DFT results

When NaBiO3 (R3c) (temperature: 300) is calculated with Boltzmann equation in PET-MAD, on a structure that the potential relaxed and DFT didn't, the direction-averaged lattice thermal conductivity at 300 K from the phonon BTE with a machine-learning interatomic potential is 4.63 W/mK, the highest principal lattice thermal conductivity at 300 K from the Peierls–Boltzmann equation with a machine-learned force field is 4.68 W/mK, the lattice thermal conductivity along the least conductive direction at 300 K (BTE, machine-learned potential) is 4.60 W/mK, the MLIP-based Boltzmann-transport lattice thermal conductivity anisotropy (highest/lowest direction) at 300 K is 1.02, the Tr(κ_L)/3 of the isotope-pure crystal at 300 K from the phonon Boltzmann equation with an ML interatomic potential is 4.63 W/mK and the phonon ⟨Γ/ω⟩ at 300 K (MLIP, BTE) is 3.2 %.